* amorphous Si81H7N7C5 at 2.258 g/cm³: r²SCAN (remark: a learned potential made the glass) static dielectric constant 15.5
* amorphous Zn52Mg24Sn24 oxide: r²SCAN with HSE06's shift (remark: a learned potential made the glass) refractive index at 633 nm 1.989
* a-Hf0.52La0.3Ti0.18O1.85: r²SCAN+rVV10 (remark: a learned potential made the glass) density 7.506 g/cm³, Young's modulus 113 GPa, mean coordination of the cations 6.47, mean bond length 2.216 Å, formation energy -3.68 eV/atom
* a-In0.54Zn0.38Sn0.08O1.35: r²SCAN (remark: a learned potential made the glass) static dielectric constant 14.9
* a-Si0.57N0.37H0.06 (2.609 g/cm3): r²SCAN with HSE06's shift (remark: a learned potential made the glass; this method failed a lab check: refractive index) refractive index at 633 nm 2.977
* a-Si0.61Al0.39OxNy (N/(N+O) = 0.17): r²SCAN (remark: a learned potential made the glass) static dielectric constant 6.24
* amorphous Hf71Ba17Al12 oxynitride with 25% N: r²SCAN+rVV10 (remark: a learned potential made the glass) density 8.123 g/cm³, Young's modulus 114 GPa, mean coordination of the cations 5.96, mean bond length 2.249 Å, formation energy -3.07 eV/atom
* a-Ge30S36Te34: r²SCAN with HSE06's shift (remark: a learned potential made the glass) refractive index at 1550 nm 3.058